With DFT (PBEsol), we obtain for In3GaAl2N6 (P3m1, trigonal) (+2.4% biaxial strain in the (11-20) plane) a lattice constant a of 3.371 Å, a lattice constant c of 16.78 Å, a density of 5.669 g/cm³, a mean distance to the nearest neighbour of 1.998 Å, a shortest distance from Ga to its first shell of neighbours of 1.949 Å and a longest distance from Ga to its first shell of neighbours of 2.051 Å.

Calculations on SrH2 (Fm-3m, cubic) with DFT (PBEsol) (remark: without LO-TO splitting) yield a highest zone-center phonon frequency of 857 cm⁻¹.

With DFT (PBE), we obtain for 4H-SiC (started as P63mc) (remark: doubtful: it includes the strain energy of another functional's geometry) a formation energy of -0.27 eV per atom. As measured, SiC (P63mc) has a formation enthalpy of -66.6 kJ/mol (4H).

Calculations on TiMo (Cmmm, orthorhombic) (+1% uniaxial strain along [010]) with DFT (PBE) yield a lattice constant a of 3.164 Å, a lattice constant b of 4.713 Å, a lattice constant c of 4.288 Å, a density of 7.468 g/cm³, a mean distance to the nearest neighbour of 2.664 Å and a shortest distance from Ti to its first shell of neighbours of 2.664 Å.